{"compound": "Zn2TeSe", "space_group": "P3m1", "system": "self-trapped hole", "method": "r²SCAN+rVV10", "remark": "no self-trapped carrier was found", "trapping energy [eV]": 0.00}